dissociation of adsorbed Al(CH₃CH(CH₂)CH₃)3Br into adsorbed Al(CH₃CH(CH₂)CH₃)3 and Br on Al-terminated Al₃Ta(110) | harmonic transition-state theory on r2SCAN+rVV10//rev-vdW-DF2 (remark: the same calculation in rev-vdW-DF2 missed its lab check on barriers) | log10 of the rate constant of the forward reaction in s⁻¹ at 200 °C 7.4 | log10 of the rate constant of the forward reaction in s⁻¹ at 300 °C 8.3 | log10 of the rate constant of the forward reaction in s⁻¹ at 400 °C 9.0 | 300 °C reverse rate constant per site at unit coverages, log10(k/s⁻¹) 8.2
CH₃CH₂CH(a) → CH₃CH₂C(a) + H(a) on NiSi(111)-Ni/Si | RPBE//rev-vdW-DF2 | activation energy from the adsorbed reactant 1.14 eV
wurtzite GaN with Sc on 58.3% of the cation sites, stress-free, one quasi-random Sc28Ga20N48 cell, single domain | r2SCAN+rVV10 (remark: this method missed its lab check) | d33,f piezo coefficient of a clamped thin film (c-axis direction) 35.41 pm/V
the reaction CH3C(O)CHCHC(CC)CC* → CH2C(O)CHCHC(CC)CC* + H* on Ru(10-11) | rev-vdW-DF2 (remark: not checked against measurements) | ΔE_rxn (species adsorbed separately) -0.51 eV
the gas-phase reaction WOCl → WO + Cl | a collision-limit estimate on CCSD(T)//PBE0-D3(BJ) with Lindemann falloff (remark: not checked against measurements; spin-orbit coupling is treated only roughly; a ground state's spin is unsure) | log10(k_max / s⁻¹) at 300 °C in 100 Pa N₂, with k_max an upper bound on the rate constant -28.6
gas-phase dissociation Nb(NtBu)Br3⁺ → Nb(NtBu)Br2⁺ + Br | ωB97M-V//ωB97X-D3(BJ) (remark: not checked against measurements) | D(0 K) 2.08 eV
gas-phase ligand exchange Cu(Me-amd) + Zn(C2H5)2 → Cu(C2H5) + Zn(Me-amd)(C2H5), Me-amd: N,N'-dimethylacetamidinate | ωB97X-D3(BJ) | S(products) − S(reactants) at 298 K and 1 bar -7.7 J/(mol K) | zero-point energy difference (products minus reactants) 0.3 kJ mol⁻¹
Ta (space group Im-3m), in uniaxial strain normal to (100), lateral lattice held | PBEsol (remark: past the first instability in r2SCAN) | σ_true at 39% tensile strain 34.4 GPa | σ_true at 42% tensile strain 34.9 GPa | σ_true at 45% tensile strain 35.4 GPa | σ_true at 48% tensile strain 35.7 GPa | σ_true at 51% tensile strain 35.7 GPa | σ_true at 54% tensile strain 35.7 GPa
reaction CoOCl(g) + e⁻ → CoCl⁻(g) + O(g) | r2SCAN-D4//ωB97X-D3(BJ) (remark: not checked against measurements) | thermochemical threshold at 0 K 3.22 eV
the reaction Cu(dmap)2* → Cu(CH3N(CH3)CH2C(CH3)O)(dmap)* + H* on Al-terminated θ-CuAl2(001) precovered with 21.9 Cu per nm², 1.83 nm² cell, dmap: 1-dimethylamino-2-propoxide | r2SCAN+rVV10//rev-vdW-DF2 (remark: the same calculation in rev-vdW-DF2 missed its lab check on clean surfaces' barriers; the layer has a lower arrangement that the search missed; the barrier may be far too high, as the path may not begin at the reactant's lowest pose; the surface itself rearranges; the layer rearranges into a lower form than its reference; the layer is metastable; it binds differently on the clean surface) | change in apparent activation energy relative to the clean surface, both measured from the gas phase -0.17 eV
reaction Rh(Cp)* → Rh* + (Cp)* on Rh(111) precovered with 7.9 CO per nm², simulation cell of 1.01 nm² in the surface plane | RPBE//rev-vdW-DF2 (remark: this method puts whole depositions too far uphill) | ΔE_rxn (species adsorbed separately) 1.68 eV
reaction of SiH(NH₂)₂-NHSiH₃ (H-rich nitride or polysilazane model cluster) with HF₂⁻ in water to break the Si–N bond, 3 extra explicit H2O, [etchant] = 1 M, associative pathway | r2SCAN-D4/SMD//B3LYP-D4 (remark: this method missed its lab check; the change with temperature is unreliable; probably overstates the barrier, as another protonated group would leave first; ωB97M-V's Si-N barriers are far below those from measured etch rates) | log10(k_Eyring/s⁻¹) per bond at 80 °C with 1 mol/L etchant 3.0